DFT results

## CrIr$_3$ (space group Pm$\bar{3}$m, No. 221)
r2SCAN+SOC results
N(E) within ~0.4 eV of E$_F$: 0.699 states/eV per atom
maximum local spin moment: 2.408 Bohr magnetons
magnitude of the largest atomic orbital magnetic moment: 0.084 Bohr magnetons

## K2AgF5 (space group P4/mmm)
optPBE-vdW results
N(E) within ~0.4 eV of E$_F$: 0.430 states/eV per atom

## AgCaMgSr (space group P$\bar{1}$, No. 2), 2 + 2 superlattice
r2SCAN+D3(BJ) results
N(E) within ~0.4 eV of E$_F$: 0.715 states/eV per atom

## ordered Zr$_{0.5}$Ti$_{0.5}$Co$_2$ (space group F$\bar{4}$3m, No. 216)
GGA-PBEsol results
N(E) within ~0.4 eV of E$_F$: 1.334 states/eV per atom
Hill shear modulus: 106.5 GPa
VRH-averaged elastic modulus E: 274.9 GPa
C$_{11}$: 334.3 GPa
C$_{12}$: 161.4 GPa
C$_{44}$: 122.4 GPa

## ZnInPO (space group Pmc21)
BEEF-vdW results
N(E) within ~0.4 eV of E$_F$: 0.094 states/eV per atom

## In8TeSeS2 (space group Pmm2), 1 + 1 superlattice
r2SCAN meta-GGA results
remark: doubtful
N(E) within ~0.4 eV of E$_F$: 0.240 states/eV per atom

## AuLaPtZn$_2$ (space group P4/nmm, No. 129)
WC results
N(E) within ~0.4 eV of E$_F$: 0.583 states/eV per atom

## Co$_2$Fe$_4$MnNi (space group Pmmm, No. 47), 1 + 1 superlattice
GGA-PBEsol results
remark: doubtful
N(E) within ~0.4 eV of E$_F$: 1.200 states/eV per atom
spin polarization P close to the Fermi level: -13.12 %
maximum local spin moment: 2.420 Bohr magnetons

## CoPtZr$_4$ (space group I422, No. 97)
MN12-L results
N(E) within ~0.4 eV of E$_F$: 1.206 states/eV per atom

## Ag$_3$HgMg$_2$ (space group P$\bar{3}$m1, No. 164)
GGA-PBEsol results
N(E) within ~0.4 eV of E$_F$: 0.257 states/eV per atom

## Hf6CN (space group P312)
GGA-PBEsol results
N(E) within ~0.4 eV of E$_F$: 0.698 states/eV per atom

## HfNTiZn (space group P2/m, No. 10), 1 + 1 superlattice
SCAN results
N(E) within ~0.4 eV of E$_F$: 0.459 states/eV per atom

## ordered TiMg$_{0.5}$Zn$_{0.5}$Ga (space group P$\bar{3}$m1, No. 164), 2 + 2 superlattice
HSEsol results
remark: doubtful: differences from other cells or methods may come from unequal k-meshes, smearings or other settings
N(E) within ~0.4 eV of E$_F$: 0.357 states/eV per atom

## FeZnZr$_2$ (space group P4/mmm, No. 123)
MS1 results
N(E) within ~0.4 eV of E$_F$: 0.639 states/eV per atom
spin polarization P close to the Fermi level: 13.25 %
maximum local spin moment: 1.461 Bohr magnetons

## CaNi$_3$Ru$_2$ (space group P6/mmm, No. 191)
GGA-PBEsol results
N(E) within ~0.4 eV of E$_F$: 1.468 states/eV per atom
spin polarization P close to the Fermi level: -12.09 %
maximum local spin moment: 0.318 Bohr magnetons

## ordered Ba$_{0.5}$Sr$_{0.5}$NiZnSi$_2$ (space group C222, No. 21)
r2SCAN meta-GGA results
N(E) within ~0.4 eV of E$_F$: 0.474 states/eV per atom

## NbWFe2Co8 (space group P-4m2), 1 + 1 superlattice
r2SCAN meta-GGA results
N(E) within ~0.4 eV of E$_F$: 1.053 states/eV per atom
spin polarization P close to the Fermi level: -52.21 %
maximum local spin moment: 2.827 Bohr magnetons

## CoGeLaP (space group P4/nmm, No. 129)
GGA-PBEsol results
N(E) within ~0.4 eV of E$_F$: 0.628 states/eV per atom

## Sr6Sn2O (space group P-3m1)
GGA-PBEsol results
remark: doubtful: the average over energy may be far from the value at the Fermi level itself, and can even change the other way
N(E) within ~0.4 eV of E$_F$: 0.338 states/eV per atom

## Ca2AgMg (space group P21/m)
r2SCAN+D3(BJ) results
N(E) within ~0.4 eV of E$_F$: 0.713 states/eV per atom

## FeB-type SiTi
DFT-LDA results
N(E) within ~0.4 eV of E$_F$: 0.421 states/eV per atom

## Co$_3$Ni (space group P4/mmm, No. 123)
GGA-PBEsol results
N(E) within ~0.4 eV of E$_F$: 1.121 states/eV per atom
spin polarization P close to the Fermi level: -62.32 %
maximum local spin moment: 1.675 Bohr magnetons

## Cr3Si-type Nb$_3$Sb
OFR2 results
N(E) within ~0.4 eV of E$_F$: 0.728 states/eV per atom

## AgIr$_2$Mo$_2$PtW$_2$ (space group Pmm2, No. 25), 1 + 1 superlattice
rSCAN results
N(E) within ~0.4 eV of E$_F$: 0.546 states/eV per atom